DFT results

LaF3(0001), ligand transfer F* + AlCl(CH3)2 → Cl* + AlF(CH3)2, which hands Cl to a top La atom (originally bonded to 9 F; already with 1 Cl in place of as many F), 1.33 nm² cell | r2SCAN+rVV10 (remark: other bonds change too; the ligand ends on another atom) | zero-point correction to the reaction energy (from the separated reactants to the separated products) 0.01 eV
hydroxylated bixbyite Y2O3(111), with 3.1 bridging OH per nm², etch step *Y + *OH + HF(g) + HF(g) → *Y-F + HF(g) + H2O(g) (HF turning OH into H2O, with a second HF as the proton's relay), in-plane supercell area: 1.94 nm2 | r2SCAN+rVV10 | zero-point correction to the reaction energy (from the separated reactants to the separated products) 0.02 eV
clean AlN(11-20), reaction GaCl3(g) → GaCl2* + Cl* (dissociative adsorption; GaCl2 goes to the Al atom and Cl to the N atom) at two bonded surface atoms (bare Al and bare N), 1.07 nm² cell | r2SCAN+rVV10 (remark: other bonds change too) | zero-point correction to the reaction energy (from the separated reactants to the product) 0.00 eV
Si(110):H (1 H per top Si), etch step (*Si)(*SiH)2SiH + H2O(g) → (*SiH)2SiH(OH) + *SiH (H2O breaking the Si-Si back bond), lateral cell size: 1.25 nm² | r2SCAN+rVV10 (remark: the product has a lower form) | zero-point correction to the reaction energy (from the separated reactants to the product) 0.00 eV
hydrogen-passivated Si0.5Ge0.5(100)-2×1 surface with a single H bonded to every dimer atom, etch step F2(g) → F (on a further Si) + F (on the site's own Ge), with the surface's Si-Ge and Ge-Si parted, and Si-Ge formed (the first reaction of F2 near the Ge-Ge back bond of (*Ge)(*Si)(*SiH)GeH), at a site with one Ge that starts bonded to H at 1.54, Si at 2.40, Si at 2.46 and Ge at 2.44 Å, 1.22 nm² cell | r2SCAN+rVV10 (remark: one random arrangement of the alloy) | zero-point correction to the reaction energy (from the separated reactants to the product) 0.04 eV
amorphous SiO2 with 1.4 free OH per nm², ligand transfer O* + TaF5 → O-TaF4* + F*, which hands F to a top Si atom (originally bonded to 4 O), 1.45 nm² cell | r2SCAN+rVV10 (remark: one patch of a glass that a learned potential made; other bonds change too; the site is in a strained three-membered ring; the surface is metastable, as it has a lower form) | zero-point correction to the reaction energy (from the separated reactants to the product) 0.03 eV
β-Si3N4(0001) with 6.0 F and 6.0 NH per nm², etch step (*N)2SiF2 + Cl(g) → (*N)SiClF2 + *N• (Cl• breaking the Si-N back bond, from the Si side; once the site has reacted with 1 HF; the site also has a dative bond to *NH2), 1.50 nm² cell | r2SCAN+rVV10 (remark: other bonds change too; without the halogen atom's spin-orbit coupling) | zero-point correction to the reaction energy (from the separated reactants to the product) -0.04 eV
bare Cu(100), reaction CoCp(CO)2 → Co(C5H5)(CO)* + CO* (dissociative adsorption), 1.01 nm² cell | r2SCAN+rVV10 | zero-point correction to the reaction energy (from the separated reactants to the product) -0.09 eV
hydroxylated α-Al2O3(0001) (15.3 bridging OH nm⁻²), reaction O-H* + Sn(tBu)(NMe2)3 → O-Sn(tBu)(NMe2)2* + HNMe2 (first ligand exchange), computational cell spanning 1.37 nm^2 | r2SCAN+rVV10 (remark: other bonds change too) | zero-point correction to the reaction energy (from the separated reactants to the separated products) -0.02 eV
GaN(0001) with three F for every four top Ga atoms, etch step *GaF + *N + HF(g) + HF(g) → *GaF-F + *N-H + HF(g), where F is shared with Ga (HF splitting its H-F bond over GaF and N, with a second HF as the proton's relay), 1.05 nm² cell, N site starting with 1.95, 1.97, 1.98 and 1.99 Å bonds to Ga | r2SCAN+rVV10 (remark: other bonds change too; the polar slab has an unscreened field) | zero-point correction to the reaction energy (from the separated reactants to the separated products) 0.13 eV
glassy Na2Si2O5, reaction Na-O + H2 → Na-H + H-O of one molecule with one Na-O bond, at a representative 2.24 Å Na–O bond, with the attacked Na coordinated by 5 O, and the leaving O by 1 Si and 3 Na at 86°, 116° and 120° to that bond | r2SCAN+rVV10 (remark: a learned potential made the glass; other bonds change too; the attacked bond doesn't fully break; includes a lasting rearrangement of the glass) | zero-point correction to the reaction energy (from the free gas and the empty glass) 0.17 eV
ZnF2(110) with one added ZnF2 unit, ligand transfer F* + AlCl(CH3)2 → CH3* + AlFCl(CH3), which hands CH3 to the added Zn atom (originally bonded to 5 F), 1.65 nm² cell | r2SCAN+rVV10 (remark: a surface atom is also pulled from its site) | zero-point correction to the reaction energy (from the separated reactants to the separated products) 0.01 eV
otherwise H-covered 4H-SiC(11-20), reaction C2H2(g) → C2H2* (addition to dangling bonds; one C atom bonds to each site) at two top atoms that face each other across a trough (bare Si and bare C), 1.07 nm² cell | r2SCAN+rVV10 | zero-point correction to the reaction energy (from the separated reactants to the product) 0.20 eV
bare (110) surface of rutile GeO2, etch step (*O)GeCl4 → the surface without it + GeCl4(g) (GeCl4 leaving; once the site has reacted with 4 HCl), lateral cell size: 1.07 nm² | r2SCAN+rVV10 (remark: sensitive to the slab's thickness) | zero-point correction to the reaction energy (to the separated products) -0.02 eV
amorphous Si2N2O with surface concentrations [NH2] = 1.7 nm⁻², [OH] = 3.4 nm⁻² and [NH] = 3.4 nm⁻², etch step (*O)SiF3 + HCl(g) → *OH + SiClF3(g) (HCl breaking the last Si-O back bond; once the site has reacted with 2 HF; the site also has a dative bond to *NH2), at the Si coordinated before reaction to three F (1.64, 1.64, 1.67 Å), one N (1.75 Å) and one O (1.77 Å), the 1.77 Å bond breaking, 1.18 nm² cell | r2SCAN+rVV10 (remark: its edge-sharing tetrahedra may be unusually reactive; one patch of a glass that a learned potential made; one site of one small amorphous model; the reference surface relaxed to a lower form; the surface is metastable, as it has a lower form) | zero-point correction to the reaction energy (from the separated reactants to the separated products) 0.06 eV
diamond(001)-2x1, H-covered except at the site, reaction C2H5* → H* + C2H4(g) (β-hydride elimination; the group's β H atom goes to the C atom that bore the alkyl) at the two atoms of one dimer (C-C2H5 and C-H), 1.01 nm² simulation cell | r2SCAN+rVV10 | zero-point correction to the reaction energy (to the separated products) -0.15 eV
fluorinated wurtzite ZnO(10-10) with 11.9 F/nm², ligand transfer F* + SiF3Cl → Cl* + SiF4, which hands Cl to a top Zn atom (originally bonded to 4 F and 1 O), in-plane supercell area: 1.34 nm2 | r2SCAN+rVV10 (remark: other bonds change too; the product has a lower form; the surface is metastable, as it has a lower form) | zero-point correction to the reaction energy (from the separated reactants to the separated products) 0.02 eV
(110) surface of germanium with one H atop every top-layer Ge atom, etch step (*Ge)GeF3 + F(g) → *Ge• + GeF4(g) (F• breaking the last Ge-Ge back bond; once the site has reacted with 2 HF), in-plane supercell area: 1.36 nm2 | r2SCAN+rVV10 | zero-point correction to the reaction energy (from the separated reactants to the separated products) 0.05 eV
amorphous hydrogenated silicon with 10 at.% hydrogen content (simulated as H12Si108), reaction Si-Si + CH3OH → Si-OCH3 + H-Si of one molecule with one Si-Si bond, at one 2.45 Å bond picked for a low transition state, with the attacked Si bonded to 1 H and 3 Si, and the leaving Si to 4 Si at angles of 109°, 119° and 122° to the bond | r2SCAN+rVV10 (remark: a learned potential made the glass; some cells of the glass have a lower form; includes a settling of the glass itself) | zero-point correction to the reaction energy (from the free gas and the empty glass) -0.03 eV
fluorinated (-111) facet of m-ZrO2 carrying 18.0 F per square nanometre, ligand transfer F* + NbCl5 → Cl* + NbFCl4, which hands Cl to a top Zr atom (originally bonded to 5 F and 3 O), in-plane supercell area: 1.33 nm2 | r2SCAN+rVV10 (remark: other bonds change too; the product has a lower form; the starting site has a lower form; the surface is metastable, as it has a lower form) | zero-point correction to the reaction energy (from the separated reactants to the separated products) 0.00 eV
hydroxylated m-HfO2(001) with 7.6 bridging OH per nm², reaction O-TaCl4* + H2O → O-TaCl3(OH)* + HCl (co-reactant's ligand exchange; following O-H* + TaCl5 → O-TaCl4* + HCl; the grafted Ta is bonded to two O of the surface), computational cell spanning 1.06 nm^2 | r2SCAN+rVV10 (remark: other bonds change too) | zero-point correction to the reaction energy (from the separated reactants to the separated products) -0.07 eV
amorphous TiSi2O6, reaction Si-O + NH3 → Si-NH2 + H-O of one molecule with one Si-O bond, at one 1.64 Å bond picked for a low transition state, with the attacked Si bonded to 4 O, and the leaving O to 1 Si and 1 Ti at an angle of 140° to the bond | r2SCAN+rVV10 (remark: a learned potential made the glass) | zero-point correction to the reaction energy (from the free gas and the empty glass) 0.06 eV
β-ZrF4 (-111) surface, ligand transfer F* + Zn(C2H5)2 → C2H5* + ZnF(C2H5), which hands C2H5 to a top Zr atom (originally bonded to 6 F), in-plane supercell area: 1.80 nm2 | r2SCAN+rVV10 (remark: the product has a lower form) | zero-point correction to the reaction energy (from the separated reactants to the separated products) 0.00 eV
amorphous Ta2O5 with 4.7 OH per nm², reaction O-H* + O-Hf(NEtMe)3* → (O)2Hf(NEtMe)2* + HNEtMe (later ligand exchange; following O-H* + Hf(NEtMe)4 → O-Hf(NEtMe)3* + HNEtMe; the grafted Hf is bonded to one O and one OH of the surface), 1.27 nm² cell | r2SCAN+rVV10 (remark: may be largely strain; one patch of a glass that a learned potential made) | zero-point correction to the reaction energy (to the separated products) 0.04 eV